First-principles data

| compound | space group | system | functional | remark | result |
|---|---|---|---|---|---|
| Si-I | - | Cl_{i}-C_{Si} associate, overall spin moment 0 μB when the defect charge is +1, 1 μB when it is 0 | DD-r2SCAN | from an extrapolated curve; such barriers missed their lab check, and real ones can be far lower | classical barrier for electron capture at charge state +1 (configuration-coordinate diagram) 0.04 eV; electron capture barrier from Marcus theory (initial charge state +1) 0.01 eV; activation barrier for capture of a hole at charge 0, Marcus model 0.58 eV |
| 4H-SiC | P6_3mc, #186 | Cl_{C}-C_{Si} associate, hk configuration, C(h) and Si(k) sites, total magnetic moment 1 μ_B for q = 0 and 0 μ_B for q = -1 | DD-r2SCAN | the same atoms are lower as another defect; depends on the cell's size; such barriers missed their lab check, and real ones can be far lower | classical barrier for electron capture at charge state 0 (configuration-coordinate diagram) 0.00 eV; electron capture barrier from Marcus theory (initial charge state 0) 0.01 eV |
| rutile (TiO2) | - | point defect Pt_{Ti}, overall spin moment 2 μB when the defect charge is +2, 1 μB when it is +1 | HISS | the spin is unsure; the carrier changes its orbital on the way; depends on the cell's size; from an extrapolated curve; such barriers missed their lab check, and real ones can be far lower | classical barrier for electron capture at charge state +2 (configuration-coordinate diagram) 1.33 eV |
| InGaZnO4 | P2/m, #10 | V_{In}-Si_{Ga} associate, ordered cation sublattice, on the In site of 6 O neighbours (2.19 Å mean bond length), net spin 1 μB at +1, 2 μB at 0, in metastable states at +1 and 0 | DD-r2SCAN | the same atoms are lower as another defect; may be a broken-symmetry spin state; one charge is never the lowest (negative U); from an extrapolated curve; such barriers missed their lab check, and real ones can be far lower | classical barrier for electron capture at charge state +1 (configuration-coordinate diagram) 1.27 eV; electron capture barrier from Marcus theory (initial charge state +1) 1.99 eV; classical hole-capture energy barrier from the crossing of the configuration-coordinate curves, initial charge 0 0.02 eV; activation barrier for capture of a hole at charge 0, Marcus model 0.04 eV |
| monoclinic HfO2 | P2_1/c, #14 | Cu_{i}-La_{Hf} associate, overall spin moment 1 μB when the defect charge is +1, 0 μB when it is 0 | r2SCAN | one vibration describes it poorly; such barriers missed their lab check, and real ones can be far lower | classical barrier for electron capture at charge state +1 (configuration-coordinate diagram) 1.02 eV; electron capture barrier from Marcus theory (initial charge state +1) 0.26 eV |
| A-La2O3 | - | point defect Cr_{La}, overall spin moment 1 μB when the defect charge is +2, 2 μB when it is +1 | HISS | the host also self-traps holes; such barriers missed their lab check, and real ones can be far lower | classical hole-capture energy barrier from the crossing of the configuration-coordinate curves, initial charge +1 0.00 eV; activation barrier for capture of a hole at charge +1, Marcus model 0.00 eV |
| cubic Sc2O3 | Ia-3 | vacancy of Sc, on the Sc site with 6 O neighbours at a mean 2.12 Å, net spin 1 μB at charge +2 and 0 μB at charge +1 | DD-r2SCAN | the same atoms are lower as another defect; the spin is unsure; may be a broken-symmetry spin state; such barriers missed their lab check, and real ones can be far lower | classical hole-capture energy barrier from the crossing of the configuration-coordinate curves, initial charge +1 0.00 eV; activation barrier for capture of a hole at charge +1, Marcus model 0.00 eV |
| wurtzite GaN | P63mc | vacancy of Ga next to interstitial F, net spin 2 μB at charge 0 and 1 μB at charge -1 | DD-r2SCAN | the same atoms are lower as another defect; the spin is unsure; the carrier changes its orbital on the way; from an extrapolated curve; such barriers missed their lab check, and real ones can be far lower | classical barrier for electron capture at charge state 0 (configuration-coordinate diagram) 0.56 eV |
| zircon-type ZrSiO4 | - | point defect V_{Zr}, overall spin moment 2 μB when the defect charge is +2, 1 μB when it is +1 | HISS | a real capture probably passes through an excited state; such barriers missed their lab check, and real ones can be far lower | classical hole-capture energy barrier from the crossing of the configuration-coordinate curves, initial charge +1 0.00 eV; activation barrier for capture of a hole at charge +1, Marcus model 0.00 eV |
| zinc-blende GaAs | - | H_{i}-N_{As} associate, overall spin moment 1 μB when the defect charge is 0, 0 μB when it is -1, metastable arrangement when it is 0 | r2SCAN | one vibration describes it poorly; the carrier changes its orbital on the way; such barriers missed their lab check, and real ones can be far lower | classical barrier for electron capture at charge state 0 (configuration-coordinate diagram) 0.27 eV |
| monoclinic ZrO2 | P21/c | C on O's site, on the O site with 3 Zr neighbours at a mean 2.09 Å, net spin 0 μB at charge +6 and 1 μB at charge +5 | r2SCAN | it has rearranged away from the named sites; one charge is never the lowest (negative U); an unsure charge correction; the host also self-traps holes; such barriers missed their lab check, and real ones can be far lower | classical hole-capture energy barrier from the crossing of the configuration-coordinate curves, initial charge +5 0.01 eV |
| α-Ge | - | S_{Ge}-Al_{Ge} associate, overall spin moment 0 μB when the defect charge is +1, 1 μB when it is 0 | r2SCAN | depends on the cell's size; from an extrapolated curve; such barriers missed their lab check, and real ones can be far lower | classical barrier for electron capture at charge state +1 (configuration-coordinate diagram) 0.32 eV |
| corundum (Al2O3) | - | point defect Ta_{i}, overall spin moment 2 μB when the defect charge is -1, 1 μB when it is -2, metastable arrangement when it is -1 | HISS | one charge is never the lowest (negative U); such barriers missed their lab check, and real ones can be far lower | classical barrier for electron capture at charge state -1 (configuration-coordinate diagram) 0.46 eV; electron capture barrier from Marcus theory (initial charge state -1) 0.40 eV |
| α-quartz SiO2 | P3221 | C on O's site next to interstitial K, net spin 1 μB at charge 0 and 0 μB at charge -1 | HISS | such barriers missed their lab check, and real ones can be far lower | classical barrier for electron capture at charge state 0 (configuration-coordinate diagram) 1.51 eV; electron capture barrier from Marcus theory (initial charge state 0) 1.51 eV |
| tetragonal SrTiO3 | I4/mcm, #140 | point defect Cr_{Ti}, overall spin moment 1 μB when the defect charge is +1, 2 μB when it is 0 | HISS | the carrier changes its orbital on the way; depends on the cell's size; may include a distortion of the host itself; from an extrapolated curve; such barriers missed their lab check, and real ones can be far lower | classical hole-capture energy barrier from the crossing of the configuration-coordinate curves, initial charge 0 0.03 eV |
| beta-Si3N4 | P63/m | Al on Si's site next to Si on N's site, on the N site with 3 Si neighbours at a mean 1.74 Å, net spin 0 μB at charge 0 and 1 μB at charge -1, in a metastable form at charge 0 | r2SCAN | one charge is never the lowest (negative U); the pair isn't bound at some charges; such barriers missed their lab check, and real ones can be far lower | classical barrier for electron capture at charge state 0 (configuration-coordinate diagram) 0.50 eV; electron capture barrier from Marcus theory (initial charge state 0) 0.42 eV; classical hole-capture energy barrier from the crossing of the configuration-coordinate curves, initial charge -1 0.65 eV; activation barrier for capture of a hole at charge -1, Marcus model 0.30 eV |